AMSET (on r²SCAN's bands) run on InAgBa₂P₂F₂ (P4̄m2), light: 1069, lifetime: 1, gap: HSE06, bands: semilocal finished: electron mobility (μe) of the cell's absorber = 71.6 cm²/Vs, hole mobility (μh) of the cell's absorber = 14.8 cm²/Vs
AMSET (on r²SCAN's bands) run on HgAg₂SiTeS₃ (Cm) finished: electron mobility (μe) of the cell's absorber = 96.1 cm²/Vs, hole mobility (μh) of the cell's absorber = 12.5 cm²/Vs
AMSET (on r²SCAN's bands) run on CdLuCsTe₃ (Cmcm) finished: electron mobility (μe) of the cell's absorber = 16.7 cm²/Vs, hole mobility (μh) of the cell's absorber = 22.5 cm²/Vs
AMSET (on r²SCAN's bands) run on ZnK₂SiTe₄ (I4̄2m) finished: electron mobility (μe) of the cell's absorber = 50.7 cm²/Vs, hole mobility (μh) of the cell's absorber = 13.0 cm²/Vs